| Crystal | System | Theory | Remark | Molecular adsorption energy (negative if bound) [eV] |
|---|---|---|---|---|
| methylated amorphous SiO2 (a model of SiOCH), with 2.8 Si-CH3 and 1.4 OH per nm² | (dimethylamino)dimethyl(3,3,3-trifluoropropyl)silane adsorbed, 1.45 nm² cell | rev-vdW-DF2//r2SCAN+rVV10 | not checked against measurements; one patch of a glass that a learned potential made; the slab may have a lower form | -0.88 |
| amorphous HfO$_2$ with 6.7 OH/nm² | MoO2Cl2 adsorbed on a full inhibitor layer of butanethiol (bound by BuSH + OH* → C4H9S* + H2O; 3.3 per nm²), 1.19 nm² supercell | rev-vdW-DF2//r2SCAN+rVV10 | not checked against measurements; includes a rearrangement of the surface; one patch of a glass that a learned potential made | -1.05 |
| clean (111) facet of Cu | SiH2I2 adsorbed, 0.88 nm² supercell | RPBE//r2SCAN+rVV10 | not checked against measurements; the adsorbed molecule has a nearly broken bond | -0.59 |
| clean (110) facet of W | (cyclopentadienyl)tris(dimethylamido)hafnium adsorbed on a full inhibitor layer of bis(dimethylamino)dimethylsilane (bound by SiMe2(NMe2)2 → SiC4H12N* + C2H6N*; 1.3 per nm²), 1.48 nm² supercell | rev-vdW-DF2//r2SCAN+rVV10 | not checked against measurements | -0.62 |
| amorphous Si$_3$N$_4$ with 4.3 NH$_2$ and 4.3 NH per 100 Å² of surface | (benzene)(1,3-cyclohexadiene)ruthenium adsorbed on a full inhibitor layer of acetylacetone (enol) (bound by Hacac + NH2* → C5H7O2* + NH3; 3.4 per nm²), less one molecule per cell,, 1.16 nm² supercell | r2SCAN+rVV10 | not checked against measurements; one patch of a glass that a learned potential made; the slab has a lower form | -0.69 |
| hydroxylated m-ZrO$_2$(-111) with 4.5 × 10¹⁴ bridging OH/cm² | HfCl4 adsorbed on a full inhibitor layer of bis(dimethylamino)dimethylsilane (bound by SiMe2(NMe2)2 + H* → SiC4H12N* + C2H7N; 2.3 per nm²), less one molecule per cell,, 1.33 nm² supercell | optB88-vdW//r2SCAN+rVV10 | not checked against measurements; includes a rearrangement of the surface | -3.03 |
| clean (0001) facet of Ru | bis(ethylcyclopentadienyl)ruthenium adsorbed on a full inhibitor layer of bis(dimethylamino)dimethylsilane (bound by SiMe2(NMe2)2 → SiC6H17N2* + ½ H2; 1.9 per nm²), 1.57 nm² supercell | rev-vdW-DF2//r2SCAN+rVV10 | not checked against measurements | -0.65 |
| bare TiN(100) | MoO2Cl2 adsorbed on a full inhibitor layer of acetylacetone (enol) (bound by Hacac → C5H7O2* + ½ H2; 3.4 per nm²), less one molecule per cell,, 1.78 nm² cell | rev-vdW-DF2//r2SCAN+rVV10 | not checked against measurements; it binds more strongly between the inhibitors; the adsorbed precursor is ionized, so this holds only at about one per cell | -0.86 |
| clean (110) facet of Mo | Mo(CO)6 adsorbed on a full inhibitor layer of 1,2,4-triazole (bound by triazole → C2H3N3*; 2.6 per nm²), 1.54 nm² supercell | rev-vdW-DF2//r2SCAN+rVV10 | not checked against measurements | -0.49 |
| amorphous Al$_2$O$_3$ with 7.2 OH/nm² | H2 adsorbed on a full inhibitor layer of trichloro(propyl)silane (bound by Si(nPr)Cl3 + H* → SiC3H7Cl2* + HCl; 2.7 per nm²), 1.11 nm² supercell | HSE06-D3(BJ)//r2SCAN+rVV10 | r2SCAN+rVV10 missed its lab check on layers' densities and losses; one patch of a glass that a learned potential made; the slab has a lower form | -0.13 |
| bare WC(0001), ending in W | bis(ethylcyclopentadienyl)ruthenium adsorbed, 0.88 nm² cell | rev-vdW-DF2//r2SCAN+rVV10 | not checked against measurements; crowded by its periodic images; the adsorbed molecule has a nearly broken bond | -3.03 |
| wurtzite CoO(0001) with 5.7 bridging OH per nm² (a model of native cobalt oxide) | HfCl4 adsorbed on a full inhibitor layer of butanethiol (bound by BuSH + OH* → C4H9S* + H2O; 5.7 per nm²), less one molecule per cell,, 1.40 nm² supercell | rev-vdW-DF2//r2SCAN+rVV10 | not checked against measurements; includes a rearrangement of the surface; this method nearly closes the oxide's gap | -0.59 |
| amorphous WO$_3$ slab with a surface OH density of 4.1 per nm², modeling the native oxide on tungsten | methoxo(methyl)bis(methylcyclopentadienyl)hafnium adsorbed, 1.46 nm² supercell | rev-vdW-DF2//r2SCAN+rVV10 | not checked against measurements; one patch of a glass that a learned potential made | -1.17 |
| amorphous Ta2O5 with 4.7 OH per nm² | MoO2Cl2 adsorbed on a full inhibitor layer of trimethoxy(propyl)silane (bound by Si(nPr)(OMe)3 + H* → SiC5H13O2* + CH4O; 1.6 per nm²), less one molecule per cell,, 1.27 nm² cell | ωB97M-V//r2SCAN+rVV10 | not checked against measurements; one patch of a glass that a learned potential made; the slab has a lower form | -1.20 |
| Cu native-oxide surrogate, Cu$_2$O(100) with 5.6 bridging OH per square nanometer | tetrakis(dimethylamido)hafnium adsorbed on a full inhibitor layer of butylphosphonic acid (bound by BuPO3H2 + OH* → PC4H10O3* + H2O; 5.6 per nm²), less one molecule per cell,, 1.43 nm² supercell | r2SCAN+rVV10 | not checked against measurements; the reference layer relaxed to a lower form | -0.72 |
| clean (111) facet of Pt | ethanol adsorbed, 1.07 nm² supercell | rev-vdW-DF2//r2SCAN+rVV10 | this method missed its lab check on desorption; its electronic state is in doubt | -0.64 |